* Ti(CH3)Cl(ads) → TiCl(ads) + CH3(ads) on the Al-terminated (110) surface of Al3Ti at an Al(CH3) precoverage of 5.7 nm⁻², supercell area of 1.4 nm²: harmonic transition-state theory on r2SCAN+rVV10//rev-vdW-DF2 (remark: the same calculation in rev-vdW-DF2 missed its lab check on clean surfaces' barriers; the layer has a lower arrangement that the search missed; the saddle has no imaginary mode on a rigid slab; the search may have missed a lower arrangement of the layer) log10 of the forward rate constant in s⁻¹ (200 °C) 4.9, log10 of the forward rate constant in s⁻¹ (300 °C) 6.3, log10 of the forward rate constant in s⁻¹ (400 °C) 7.3
* reactant complex of the gas-phase ligand exchange Ir(hfac)(CO)2 + AlCl3 → IrCl(CO)2 + Al(hfac)Cl2, singlet; hfac: hexafluoroacetylacetonate: r2SCAN-D4//ωB97X-D3(BJ) (remark: not checked against measurements) enthalpy at 298 K relative to the separated reactants -52.2 kJ/mol
* amorphous 10:1:1 indium-gallium-zinc oxide, In atom (bonded to 6 O; 3.02 Å from the defect) at an O vacancy holding two H (charge +2; as one H on metal and a hydroxyl; the missing O was bonded to 3 In and 1 Ga; nearest metals Ga at 1.8 Å, In at 2.2 Å, In at 2.5 Å, In at 2.8 Å and In at 3.6 Å): r²SCAN (remark: such values missed their lab check, which had only other elements; a learned potential made the glass; includes a lasting rearrangement of the glass) quadrupole coupling C_Q of ¹¹⁵In -162 MHz, field-gradient asymmetry η 0.47
* clean C54 TiSi2(001) surface, O atom (bonded to C and Si, and to Ti of the surface) of intact adsorbed SiMe3(OMe), coverage 0.64 × 10¹⁴ cm⁻²: PBEsol ΔSCF on r2SCAN+rVV10 geometries (remark: not checked against measurements; the thin slab distorts; the surface is metastable, as it has a lower form; at best metastable, as a reacted form is lower; a bond of the surface opens) core-level O 1s binding-energy shift (relative to O bonded to C and Si in gaseous SiMe3(OMe), after adding the adsorbate-free surface's work function) -0.20 eV
* O-deficient site (V_O) with added H close to the a-ZrO2/a-Al2O3 interface, at a depth of 0.1 Å in amorphous Al2O3 from interface 1: r²SCAN (remark: one site in one model; the passivant doesn't stay bonded at the defect; this method missed its lab check) O-H bond length (charge state +3) 0.971 Å, harmonic O-H stretch wavenumber (charge state +3) 3641 cm-1, anharmonic O-H stretch wavenumber (charge state +3) 3442 cm-1, harmonic O-D stretch wavenumber (charge state +3) 2651 cm-1, anharmonic O-D stretch wavenumber (charge state +3) 2545 cm-1
* cubic zinc monosulfide, phosphorus substituting for sulfur, total spin moment of 0 μB in the +3 charge state and 1 μB in the +2 charge state: r2SCAN + one-dimensional multiphonon theory with HSE06 coupling (remark: it has rearranged away from the named sites; one charge is never the lowest (negative U); one vibration describes it poorly; one charge would lose its carrier to a band; from an extrapolated curve; other routes probably dominate; such values missed their lab check badly, and real capture can be far faster) direct multiphonon capture cross-section at 300 K (electron capture at charge +3) 2.7e-18 cm²
* bare Cu(100), ordered monolayer of the amine C6H7N (R-NH2 → RNH2*, R = phenyl), 3.94 molecules per nm², 2 per cell: optB88-vdW on rev-vdW-DF2 geometries (remark: not checked against measurements; noisy by about 0.05 eV) work function of the uncoated surface 4.83 eV
* otherwise unpassivated GaAs(110) surface, reaction C2H5* + H* → C2H6(g) (recombinative desorption) at two top atoms that face each other across a trough (Ga-C2H5 and As-H), 1.35 nm² supercell: RPBE//r2SCAN+rVV10 (remark: r2SCAN+rVV10 missed its lab check on barriers) activation barrier 1.09 eV, reverse barrier (from the adsorbed products) 2.07 eV
* elemental silicon (Si) (No. 227), positive (interstitial-type) Frank partial with an As interstitial, Burgers vector 1/3⟨111⟩, line along ⟨110⟩, fault plane (111), core structure: 5/7 ring, with every atom fourfold, one defect per 15.4 Å of line: r²SCAN (remark: not checked against measurements) transition level above the bulk valence band (+3/0, in the bulk) 0.16 eV, transition level above the bulk valence band (0/-1, in the bulk) 0.51 eV
* diamond-cubic Ge (Fd-3m), Co on Ge's site, at the measured lattice, charge -1, spin 1, about C3v symmetry, nucleus: Ge with 4 Ge at 2.45 to 2.46 Å, 6.14 Å from the atom with the most spin, mean of 3 alike: DD-PBE0 on HSE06 geometries (remark: a mean over unlike nuclei or directions; sensitive to the k-mesh) net spin on the atom (in its Voronoi cell) 0.004 electrons
* hafnium(IV) carbide (HfC) (No. 225), osmium substituting for carbon: r²SCAN (remark: not checked against measurements) solution energy (against bulk Os and diamond) 7.97 eV
* gas-phase protolysis Ni(CH2CHCH2)Cp + PH3 → Ni(PH2)Cp + CH3CHCH2: ωB97M-V//ωB97X-D3(BJ) Eckart tunneling factor at the highest transition state (100 °C, singlet path) 4.6, Eckart tunneling factor at the highest transition state (200 °C, singlet path) 2.4, Eckart tunneling factor at the highest transition state (300 °C, singlet path) 1.8, Eckart tunneling factor at the highest transition state (400 °C, singlet path) 1.5